Calculated properties

[r2SCAN] Au₂AgGe (Fm-3m, no. 225): minimum gold–silver bond distance d_min = 2.85 Å, minimum gold–germanium bond distance d_min = 2.85 Å
[r2SCAN] NaLuPdO₃ (C2/m, no. 12): minimum palladium–oxygen bond distance d_min = 1.94 Å, minimum lutetium–oxygen bond distance d_min = 2.16 Å, minimum sodium–oxygen bond distance d_min = 2.29 Å
[r²SCAN+rVV10] AgBi₂Se₄ (C2/m, no. 12): minimum silver–selenium bond distance d_min = 2.67 Å, minimum bismuth–selenium bond distance d_min = 2.81 Å
[r2SCAN] FeCo4Al5 (P4/mmm): minimum cobalt–aluminum bond distance d_min = 2.45 Å, minimum iron–aluminum bond distance d_min = 2.56 Å